DFT results

[HSE06 ΔSCF on r2SCAN+rVV10 geometries] clean (001)-oriented monoclinic HfO2 surface, surface O atom (bonded to 2 Hf; 0.1 Å below the adsorbate-free surface's top heavy atom) beside intact adsorbed RuCp2, adsorption density 0.95 nm⁻² (remark: its lab check passed, but had no case like this; the surface is metastable, as it has a lower form; a bond of the surface opens): core-level O 1s binding energy (from the vacuum level of the adsorbate-free surface, calibrated to one measured line) = 534.80 eV, core-level O 1s binding-energy shift (relative to the substrate's own line) = -1.25 eV
[HSE06 ΔSCF on r2SCAN+rVV10 geometries] α-cristobalite SiO2(101) with 2.4 OSiMe3 and 2.4 OH per nm², O atom (in a molecule with no bond to the surface; bonded to H and O; donating an H bond to O; one of 2 alike) of intact adsorbed H2O2, coverage 0.61 per nm² (remark: its lab check passed, but had no case like this; one of several forms of this termination; at best metastable, as a reacted form is lower; less sure, as electrons probably drifted into a level that the hole pulls down): core-level O 1s binding energy (from the vacuum level of the adsorbate-free surface, calibrated to one measured line) = 538.54 eV, core-level O 1s binding-energy shift (relative to the substrate's own line) = 1.31 eV